DFT results

At the LC-ωPBE-D3(BJ)/SMD//B3LYP-D4 level, the aqueous-phase Si-H cleavage reaction between HF and the SiH(SiH₃)₂-H cluster representing silicon (cluster-continuum, 1 added explicit waters, etchant at 1 M, direct pathway without adduct intermediate) (remark: this method missed its lab check) shows a Gibbs free energy barrier at 25 °C (largest rise from the reactants or any preceding minimum) of 153.9 kJ/mol and a log10 of the Eyring rate constant per bond (s⁻¹) at 25 °C and 1 M etchant of -14.2.